DFT results

compound	symmetry	theory	result
ZnVO7Se2	P2_1/c	r2SCAN+U	C44 14.3 GPa; C55 37.6 GPa; C66 19.1 GPa; C15 33.3 GPa; C25 -3.1 GPa; C35 17.1 GPa
HoCrO4 (holmium chromate)	I4_1/a	r2SCAN+U	C11 274 GPa; C12 144 GPa; C13 106 GPa; C33 234 GPa; C44 63.2 GPa; C66 74.6 GPa